According to r2SCAN on HSE06 geometries, a silver atom occupying a gallium lattice site (Ag_{Ga}) in zinc-blende GaAs (charge -1, spin 1/2, about C1 symmetry, nucleus: As with 3 Ga at 2.40 to 2.43 Å and 1 Ag at 2.51 Å, 4.09 Å from the atom with the most spin) (remark: sensitive to the k-mesh; the isotropic part lacks core polarization; in a test radical the isotropic part was over 25% off the all-electron value) has an isotropic hyperfine coupling to arsenic-75 of 27.5 MHz and a b(⁷⁵As) (anisotropic hf term, A∥ = a + 2b) of 19.9 MHz.